DFT results

Formula, Symmetry, System, Method, Remark, Result
beryllium telluride (BeTe), F4̄3m, "under (111)[1̄1̄2] shear, all other stress components relaxed", PBEsol, -, true shear stress (at 21% shear strain) 8.35 GPa; true shear stress (at 24.5% shear strain) 9.55 GPa; true shear stress (at 28% shear strain) 10.5 GPa; true shear stress (at 31.5% shear strain) 11.0 GPa; true shear stress (at 32.4% shear strain) 11.0 GPa; true shear stress (at 33.2% shear strain) 11.0 GPa
nickel (Ni), Fm3̄m, "under (111)[1̄1̄2] shear, all other stress components relaxed", RPBE, past the first instability in PBEsol, true shear stress (at 17.5% shear strain) 13.0 GPa; true shear stress (at 21% shear strain) 14.4 GPa; true shear stress (at 24.5% shear strain) 15.1 GPa; true shear stress (at 26.2% shear strain) 15.2 GPa; true shear stress (at 28% shear strain) 15.1 GPa; true shear stress (at 31.5% shear strain) 14.5 GPa
indium monoarsenide (InAs), F4̄3m, "(111)[112̄] shear superimposed on a constant hydrostatic tensile stress of 2 GPa, other stress components relaxed, stress and strain relative to the hydrostatic state", RPBE, -, true shear stress (at 1.4% shear strain) 0.26 GPa; true shear stress (at 3.5% shear strain) 0.65 GPa; true shear stress (at 7% shear strain) 1.22 GPa; true shear stress (at 10.5% shear strain) 1.74 GPa; true shear stress (at 14% shear strain) 2.18 GPa; true shear stress (at 17.5% shear strain) 2.55 GPa
titanium(III) nitride (TiN), Fm3̄m, "under (111)[11̄0] shear, all other stress components relaxed", RPBE, -, true shear stress (at 1.4% shear strain) 2.72 GPa; true shear stress (at 3.5% shear strain) 6.68 GPa; true shear stress (at 7% shear strain) 12.8 GPa; true shear stress (at 10.5% shear strain) 18.4 GPa; true shear stress (at 14% shear strain) 23.2 GPa; true shear stress (at 17.5% shear strain) 26.7 GPa